Calculations on an O atom (bonded to 2 Ga and 1 Zn; 2.50 Å from the defect) at interstitial H (charge -1; as a hydroxyl; nearest metals Zn at 2.4 Å, Zn at 2.4 Å, Zn at 2.4 Å, Ga at 2.9 Å and Zn at 2.9 Å) in a-GaZnO (Ga:Zn = 1:5) with r²SCAN (remark: not checked against measurements; a learned potential made the glass; metals trap two of the electrons, and in HSE06 such forms are almost never as stable as charge +1; without the cell's charged background, about 0.2 eV higher per unit of positive charge; with the core hole its sign may differ) yield an initial-state O 1s binding-energy shift (relative to its element's mean in the defect-free film) of 0.35 eV and an initial-state O 1s binding-energy shift (relative to the same atom without the defect) of 0.16 eV.
With r²SCAN, we obtain for an O atom (bonded to 2 In and 1 Zn; 1.79 Å from the defect) at interstitial H (charge +1; as a hydroxyl; nearest metals Ga at 2.3 Å, Ga at 2.6 Å, In at 2.8 Å, In at 3.1 Å and In at 3.1 Å) in amorphous InGaZnO4 (cooled at 3 K/ps) (remark: not checked against measurements; a learned potential made the glass; without the cell's charged background, about 0.2 eV higher per unit of positive charge; with the core hole its sign may differ) an initial-state O 1s binding-energy shift (relative to its element's mean in the defect-free film) of -0.01 eV and an initial-state O 1s binding-energy shift (relative to the same atom without the defect) of 0.47 eV.
With r²SCAN, we obtain for an O atom (bonded to 4 In; 3.58 Å from the defect) at interstitial H (charge +1; as a hydroxyl; nearest metals In at 2.9 Å, In at 2.9 Å, In at 2.9 Å, In at 3.1 Å and In at 3.1 Å) in In2O3 in the amorphous phase (remark: not checked against measurements; a learned potential made the glass; without the cell's charged background, about 0.2 eV higher per unit of positive charge; with the core hole its sign may differ) an initial-state O 1s binding-energy shift (relative to its element's mean in the defect-free film) of -0.18 eV and an initial-state O 1s binding-energy shift (relative to the same atom without the defect) of 0.00 eV.
Calculations on an O atom (neighbours Ga at 1.79 Å (which has 4 O), Zn at 1.93 Å (4 O), Zn at 1.99 Å (4 O); 3.57 Å from the defect) at an O vacancy holding one H (charge +1; as H on metal; the missing O was bonded to 1 In, 2 Ga and 1 Zn; nearest metals Ga at 1.8 Å, Zn at 1.9 Å, In at 2.6 Å, Ga at 2.9 Å and Ga at 3.3 Å) in amorphous multicomponent oxide with In, Ga and Zn cations in a mole ratio of 1:3:6 with r²SCAN (remark: not checked against measurements; a learned potential made the glass; includes a lasting rearrangement of the glass; without the cell's charged background, about 0.2 eV higher per unit of positive charge; with the core hole its sign may differ) yield an initial-state O 1s binding-energy shift (relative to its element's mean in the defect-free film) of -0.60 eV and an initial-state O 1s binding-energy shift (relative to the same atom without the defect) of -0.92 eV.
With r²SCAN, we obtain for an O atom (bonded to 3 In and 1 Zn; to 2 In and 1 Zn without the defect; 2.93 Å from the defect) at interstitial H (charge -1; as H on metal; nearest metals Ga at 1.6 Å, Zn at 2.1 Å, In at 3.1 Å, Zn at 3.2 Å and In at 3.3 Å) in amorphous multicomponent oxide with In, Ga and Zn cations in a mole ratio of 3:1:2 (remark: not checked against measurements; a learned potential made the glass; usually not the lowest form at this charge; includes a lasting rearrangement of the glass; without the cell's charged background, about 0.2 eV higher per unit of positive charge; with the core hole its sign may differ) an initial-state O 1s binding-energy shift (relative to its element's mean in the defect-free film) of 0.00 eV and an initial-state O 1s binding-energy shift (relative to the same atom without the defect) of 0.19 eV.
Calculations on an O atom (bonded to 1 Ga and 2 Zn; 3.98 Å from the defect) at interstitial H (charge -1; as a hydroxyl; nearest metals Zn at 2.5 Å, Zn at 2.5 Å, In at 2.6 Å, In at 2.9 Å and In at 3.0 Å) in amorphous multicomponent oxide with In, Ga and Zn cations in a mole ratio of 4:2:3 with r²SCAN (remark: not checked against measurements; a learned potential made the glass; it may ionize in a larger cell; metals trap two of the electrons, and in HSE06 such forms are almost never as stable as charge +1; without the cell's charged background, about 0.2 eV higher per unit of positive charge; with the core hole its sign may differ) yield an initial-state O 1s binding-energy shift (relative to its element's mean in the defect-free film) of 0.03 eV and an initial-state O 1s binding-energy shift (relative to the same atom without the defect) of 0.16 eV.
With r²SCAN, we obtain for an O atom (bonded to 2 In, 1 Ga and 1 Zn; 3.94 Å from the defect) at an O vacancy holding one H (charge +1; as H on metal; the missing O was bonded to 3 In; nearest metals In at 2.1 Å, In at 2.1 Å, In at 2.1 Å, Ga at 3.5 Å and In at 3.8 Å) in amorphous multicomponent oxide with In, Ga and Zn cations in a mole ratio of 3:1:1 (remark: not checked against measurements; a learned potential made the glass; without the cell's charged background, about 0.2 eV higher per unit of positive charge; with the core hole its sign may differ) an initial-state O 1s binding-energy shift (relative to its element's mean in the defect-free film) of 0.42 eV and an initial-state O 1s binding-energy shift (relative to the same atom without the defect) of -0.04 eV.
Calculations on an O atom (bonded to 1 In and 3 Zn; 2.84 Å from the defect) at an O vacancy (charge 0; the missing O was bonded to 1 In and 3 Zn; nearest metals In at 1.5 Å, Zn at 1.8 Å, Zn at 1.9 Å, Zn at 2.6 Å and Zn at 3.0 Å) in amorphous multicomponent oxide with In, Ga and Zn cations in a mole ratio of 5:1:6 with r²SCAN (remark: not checked against measurements; a learned potential made the glass; with the core hole its sign may differ) yield an initial-state O 1s binding-energy shift (relative to its element's mean in the defect-free film) of 0.03 eV and an initial-state O 1s binding-energy shift (relative to the same atom without the defect) of 0.12 eV.
Calculations on an O atom (bonded to 1 In and 3 Zn; 3.65 Å from the defect) at interstitial H (charge -1; as H on metal; nearest metals Zn at 1.7 Å, Zn at 1.7 Å, Zn at 1.8 Å, Zn at 2.8 Å and In at 3.2 Å) in a-InZnO (In:Zn = 1:2) with r²SCAN (remark: not checked against measurements; a learned potential made the glass; it may ionize in a larger cell; usually not the lowest form at this charge; without the cell's charged background, about 0.2 eV higher per unit of positive charge; with the core hole its sign may differ) yield an initial-state O 1s binding-energy shift (relative to its element's mean in the defect-free film) of 0.13 eV and an initial-state O 1s binding-energy shift (relative to the same atom without the defect) of 0.04 eV.
With r²SCAN, we obtain for an O atom (bonded to 2 In and 2 Zn; 3.60 Å from the defect) at interstitial H (charge +1; as a hydroxyl; nearest metals Zn at 2.5 Å, Zn at 2.6 Å, In at 2.8 Å, Zn at 2.9 Å and Zn at 3.0 Å) in amorphous multicomponent oxide with In, Ga and Zn cations in a mole ratio of 2:1:2 (remark: not checked against measurements; a learned potential made the glass; without the cell's charged background, about 0.2 eV higher per unit of positive charge; with the core hole its sign may differ) an initial-state O 1s binding-energy shift (relative to its element's mean in the defect-free film) of 0.20 eV and an initial-state O 1s binding-energy shift (relative to the same atom without the defect) of 0.06 eV.
With r²SCAN, we obtain for an O atom (bonded to 2 In and 1 Ga; 2.99 Å from the defect) at an O vacancy (charge +2; the missing O was bonded to 3 In and 1 Zn; nearest metals In at 2.1 Å, In at 2.4 Å, Zn at 2.5 Å, In at 2.8 Å and Zn at 3.1 Å) in amorphous multicomponent oxide with In, Ga and Zn cations in a mole ratio of 2:1:1 (remark: not checked against measurements; a learned potential made the glass; includes a lasting rearrangement of the glass; without the cell's charged background, about 0.2 eV higher per unit of positive charge; with the core hole its sign may differ) an initial-state O 1s binding-energy shift (relative to its element's mean in the defect-free film) of 0.09 eV and an initial-state O 1s binding-energy shift (relative to the same atom without the defect) of 0.13 eV.
Calculations on an O atom (of a hydroxyl; neighbours Ga at 1.88 Å (which has 5 O), Ga at 2.08 Å (6 O); H at 0.968 Å; 0.97 Å from the defect) at interstitial H (charge -1; as a hydroxyl; nearest metals Ga at 2.4 Å, Ga at 2.4 Å, Ga at 2.8 Å, Ga at 3.2 Å and Ga at 3.4 Å) in Ga2O3 in the amorphous phase with r²SCAN (remark: not checked against measurements; a learned potential made the glass; metals trap two of the electrons, and in HSE06 such forms are almost never as stable as charge +1; includes a lasting rearrangement of the glass; without the cell's charged background, about 0.2 eV higher per unit of positive charge; with the core hole its sign may differ) yield an initial-state O 1s binding-energy shift (relative to its element's mean in the defect-free film) of 0.29 eV and an initial-state O 1s binding-energy shift (relative to the same atom without the defect) of 0.23 eV.
With r²SCAN, we obtain for an O atom (of a hydroxyl; neighbours In at 2.25 Å (which has 5 O), In at 2.27 Å (6 O), In at 2.34 Å (6 O); H at 0.994 Å; 0.99 Å from the defect) at interstitial H (charge -1; as a hydroxyl; nearest metals Zn at 2.6 Å, In at 2.7 Å, In at 2.8 Å, Zn at 2.9 Å and Zn at 2.9 Å) in a-InZnO (In:Zn = 1:3) (remark: not checked against measurements; a learned potential made the glass; it may ionize in a larger cell; metals trap two of the electrons, and in HSE06 such forms are almost never as stable as charge +1; without the cell's charged background, about 0.2 eV higher per unit of positive charge; with the core hole its sign may differ) an initial-state O 1s binding-energy shift (relative to its element's mean in the defect-free film) of 0.75 eV and an initial-state O 1s binding-energy shift (relative to the same atom without the defect) of 0.66 eV.
Calculations on an O atom (neighbours Ga at 1.86 Å (which has 4 O), Zn at 1.99 Å (4 O), In at 2.20 Å (6 O), In at 2.22 Å (5 O); 3.96 Å from the defect) at an O vacancy holding one H (charge +1; as H on metal; the missing O was bonded to 3 In and 1 Zn; nearest metals In at 2.0 Å, In at 2.2 Å, Zn at 2.2 Å, In at 2.7 Å and In at 3.5 Å) in amorphous multicomponent oxide with In, Ga and Zn cations in a mole ratio of 5:1:3 with r²SCAN (remark: not checked against measurements; a learned potential made the glass; without the cell's charged background, about 0.2 eV higher per unit of positive charge; with the core hole its sign may differ) yield an initial-state O 1s binding-energy shift (relative to its element's mean in the defect-free film) of 0.48 eV and an initial-state O 1s binding-energy shift (relative to the same atom without the defect) of 0.53 eV.
With r²SCAN, we obtain for an O atom (bonded to 1 In and 3 Zn; 2.72 Å from the defect) at interstitial H (charge -1; as H on metal; nearest metals Zn at 1.6 Å, Zn at 1.9 Å, Zn at 2.1 Å, Zn at 2.3 Å and Zn at 3.0 Å) in amorphous multicomponent oxide with In, Ga and Zn cations in a mole ratio of 2:1:3 (remark: not checked against measurements; a learned potential made the glass; usually not the lowest form at this charge; without the cell's charged background, about 0.2 eV higher per unit of positive charge; with the core hole its sign may differ) an initial-state O 1s binding-energy shift (relative to its element's mean in the defect-free film) of -0.67 eV and an initial-state O 1s binding-energy shift (relative to the same atom without the defect) of 0.05 eV.
With r²SCAN, we obtain for an O atom (bonded to 3 Ga; 2.82 Å from the defect) at an O vacancy holding two H (charge 0; as two H on metals; the missing O was bonded to 2 In and 1 Ga; nearest metals Ga at 1.9 Å, In at 2.1 Å, In at 2.2 Å, Ga at 3.6 Å and In at 3.7 Å) in amorphous In-Ga oxide (In:Ga = 1:1) (remark: not checked against measurements; a learned potential made the glass; with the core hole its sign may differ) an initial-state O 1s binding-energy shift (relative to its element's mean in the defect-free film) of 0.17 eV and an initial-state O 1s binding-energy shift (relative to the same atom without the defect) of 0.02 eV.
Calculations on an O atom (bonded to 2 In and 1 Ga; 3.40 Å from the defect) at an O vacancy (charge +2; the missing O was bonded to 3 In; nearest metals In at 2.3 Å, In at 2.5 Å, In at 3.0 Å, In at 3.2 Å and In at 3.5 Å) in amorphous multicomponent oxide with In, Ga and Zn cations in a mole ratio of 10:1:1 with r²SCAN (remark: not checked against measurements; a learned potential made the glass; without the cell's charged background, about 0.2 eV higher per unit of positive charge; with the core hole its sign may differ) yield an initial-state O 1s binding-energy shift (relative to its element's mean in the defect-free film) of 1.02 eV and an initial-state O 1s binding-energy shift (relative to the same atom without the defect) of 0.17 eV.
Calculations on an O atom (bonded to 2 Ga and 1 Zn; 3.16 Å from the defect) at an O vacancy (charge +2; the missing O was bonded to 3 Ga; nearest metals Ga at 2.0 Å, Ga at 2.2 Å, Ga at 2.4 Å, Zn at 3.1 Å and Ga at 3.1 Å) in a-GaZnO (Ga:Zn = 2:1) with r²SCAN (remark: not checked against measurements; a learned potential made the glass; without the cell's charged background, about 0.2 eV higher per unit of positive charge; with the core hole its sign may differ) yield an initial-state O 1s binding-energy shift (relative to its element's mean in the defect-free film) of 0.35 eV and an initial-state O 1s binding-energy shift (relative to the same atom without the defect) of 0.35 eV.
Calculations on an O atom (bonded to 4 In; 3.09 Å from the defect) at an O vacancy holding two H (charge 0; as two H on metals; the missing O was bonded to 3 In; nearest metals In at 1.9 Å, In at 2.1 Å, In at 2.1 Å, In at 3.7 Å and In at 3.7 Å) in a-InGaO (In:Ga = 3:1) with r²SCAN (remark: not checked against measurements; a learned potential made the glass; with the core hole its sign may differ) yield an initial-state O 1s binding-energy shift (relative to its element's mean in the defect-free film) of 0.03 eV and an initial-state O 1s binding-energy shift (relative to the same atom without the defect) of 0.24 eV.
With r²SCAN, we obtain for an O atom (bonded to 4 Zn; 3.77 Å from the defect) at an O vacancy holding two H (charge +2; as one H on metal and a hydroxyl; the missing O was bonded to 1 Ga and 2 Zn; nearest metals Ga at 1.8 Å, Zn at 1.9 Å, Zn at 2.9 Å, Ga at 3.3 Å and Zn at 3.4 Å) in amorphous In-Ga-Zn oxide (In:Ga:Zn = 1:1:4) (remark: not checked against measurements; a learned potential made the glass; without the cell's charged background, about 0.2 eV higher per unit of positive charge; with the core hole its sign may differ) an initial-state O 1s binding-energy shift (relative to its element's mean in the defect-free film) of 0.37 eV and an initial-state O 1s binding-energy shift (relative to the same atom without the defect) of 0.28 eV.
With PBEsol on HSE06 geometries, we obtain for the model's only O atom bonded to two Si and one Ga in the amorphous SiO2 in a stack of amorphous SiO2 film on a β-Ga2O3(-201) substrate (remark: atoms' shifts narrowly missed their lab check; one small model of the interface; includes this model's interface dipole) an initial-state O 1s binding-energy shift (relative to the mean line inside the β-Ga2O3) of 0.87 eV.
With r²SCAN, we obtain for an O atom (bonded to 1 In and 3 Zn; 3.55 Å from the defect) at interstitial H (charge +1; as a hydroxyl; nearest metals Zn at 2.4 Å, Zn at 2.4 Å, Zn at 2.6 Å, Zn at 2.7 Å and Zn at 2.7 Å) in amorphous In-Zn oxide (In:Zn = 1:5) (remark: not checked against measurements; a learned potential made the glass; without the cell's charged background, about 0.2 eV higher per unit of positive charge; with the core hole its sign may differ) an initial-state O 1s binding-energy shift (relative to its element's mean in the defect-free film) of -0.33 eV and an initial-state O 1s binding-energy shift (relative to the same atom without the defect) of 0.28 eV.
With r²SCAN, we obtain for an O atom (bonded to 2 In and 2 Ga; 2.80 Å from the defect) at an O vacancy holding one H (charge +1; as H on metal; the missing O was bonded to 1 In and 2 Ga; nearest metals Ga at 2.1 Å, Ga at 2.5 Å, In at 3.1 Å, Ga at 3.2 Å and Ga at 3.6 Å) in amorphous In-Ga oxide (In:Ga = 2:1) (remark: not checked against measurements; a learned potential made the glass; without the cell's charged background, about 0.2 eV higher per unit of positive charge; with the core hole its sign may differ) an initial-state O 1s binding-energy shift (relative to its element's mean in the defect-free film) of 0.04 eV and an initial-state O 1s binding-energy shift (relative to the same atom without the defect) of 0.14 eV.
Calculations on an O atom (bonded to 4 In; 3.03 Å from the defect) at an O vacancy holding one H (charge +1; as H on metal; the missing O was bonded to 3 In; nearest metals In at 2.1 Å, In at 2.3 Å, In at 2.5 Å, In at 3.1 Å and In at 3.2 Å) in a-InZnO (In:Zn = 5:1) with r²SCAN (remark: not checked against measurements; a learned potential made the glass; without the cell's charged background, about 0.2 eV higher per unit of positive charge; with the core hole its sign may differ) yield an initial-state O 1s binding-energy shift (relative to its element's mean in the defect-free film) of 0.15 eV and an initial-state O 1s binding-energy shift (relative to the same atom without the defect) of 0.06 eV.
Calculations on the model's only O atom bonded to two Zn and one In in the amorphous In3GaZn2O8 in a stack of non-crystalline HfO2 layer over a non-crystalline In3GaZn2O8 underlayer with PBEsol on HSE06 geometries (remark: atoms' shifts narrowly missed their lab check; one small model of the interface) yield an initial-state O 1s binding-energy shift (relative to the mean line inside the amorphous In3GaZn2O8) of -0.08 eV.